rhombohedral Bi2Se3 (R-3m), interstitial Cr | r2SCAN+rVV10 | distance from the Cr atom to its nearest neighbour, Se (charge +3): 2.60 Å | distance from the Cr atom to its nearest neighbour, Se (charge +2): 2.63 Å | distance from the Cr atom to its nearest neighbour, Se (charge +1): 2.67 Å
orthorhombic germanium selenide, Cr at an interstitial site | HSE06 | distance from the Cr atom to its nearest neighbour, Se (charge -1): 2.42 Å